DFT results

O/Cl:Ge(100)-(2×1) (one Cl on every dimer atom, 0.8 O nm⁻²), reaction 1/2 O2(g) → O(surface), lateral cell area of 1.28 nm² by HSE06//r2SCAN+rVV10 (remark: r2SCAN+rVV10 missed its lab check on metals; a rebuilt layer, which a real surface needn't reach) → mean differential reaction energy over the range from zero to this coverage -2.33 eV
(101) surface of α-cristobalite SiO2 with 4.9 Q³ silanols per nm², reaction O-InMe2* + H2Se → O-InMe(SeH)* + CH4 (co-reactant's ligand exchange; following O-H* + InMe3 → O-InMe2* + CH4; the grafted In is bonded to one O and one OH of the surface), periodic cell with a 1.63 nm² cross section by transition-state theory on HSE06-D3(BJ)//r2SCAN+rVV10 with a ωB97M-V cluster correction (remark: r2SCAN+rVV10 missed its lab check on barriers) → log10 surface reaction rate constant (s⁻¹, from the adsorbed state, 300 °C) 4.0, log10 surface reaction rate constant (s⁻¹, from the adsorbed state, 400 °C) 5.0
the reaction SiH2Cl2* → SiH2Cl* + Cl* on Si-terminated Mo3Si(110) precovered with 3.0 CO per nm², 1.35 nm² cell by RPBE//rev-vdW-DF2 (remark: an adsorbed state may be short-lived; it may split as it lands) → activation barrier relative to the adsorbed reactant 0.38 eV
monoclinic HfO2 [P21/c], interstitial W, net spin 0 μB at charge +4 and 1 μB at charge +3 by DFT-r2SCAN (remark: the spin is unsure; a lower electronic state was found; such energies were too low in their lab check) → vertical emission energy for radiative electron capture at charge state +4 2.03 eV, vertical optical ionization energy, electron to the conduction band, initial charge state +3 3.89 eV
wurtzite AlN [P6_3mc, hexagonal], germanium dopant on an aluminum site next to a germanium dopant on an aluminum site, net charge -1, electron spin 1/2, roughly Cs local symmetry by DFT-HSE06 (remark: this charge is never the stable one) → summed spin population Σρ(Al) 0.13 electrons, summed spin population Σρ(Ge) 0.38 electrons, summed spin population Σρ(N) 0.49 electrons
clean Ta(110), O atom (bonded to 3 Ta of the surface; one of 2 alike) of reacted O2 (split into 2 × O (on Ta)), adsorption density 0.81 nm⁻² by PBEsol ΔSCF on r2SCAN+rVV10 geometries (remark: other products may be lower) → O 1s BE (vs. EF, one-point calibration to experiment) 530.81 eV
dissociation step *cyclo[CH(SiI)CHCHCHCH] → *C5H5 + *SiI on TiSi2(021) (C49 phase, Si-terminated, axes a < c < b) by optB88-vdW//rev-vdW-DF2 (remark: not checked against measurements) → reaction energy E_rxn, non-interacting separate adsorbates -0.01 eV
bare ZrN(100) surface, ordered monolayer of the thiol C12H26S (R-SH → RS* + ½ H2, R = dodecyl), coverage 3.18 molecules nm⁻², 1 per surface cell by optB88-vdW on rev-vdW-DF2 geometries (remark: not checked against measurements; noisy by about 0.05 eV) → work function of the bare surface 2.70 eV